scalar-relativistic Hartree-Fock run on isolated neutral O–Ag atom pair, state: lowest found, energy reference: free atoms (remark: not checked against measurements) finished: interaction energy (0.5 Å apart) = 761.5 eV, interaction energy (0.6 Å apart) = 414.0 eV, interaction energy (0.7 Å apart) = 234.2 eV, interaction energy (0.8 Å apart) = 139.2 eV, interaction energy (0.9 Å apart) = 85.61 eV, interaction energy (1 Å apart) = 53.54 eV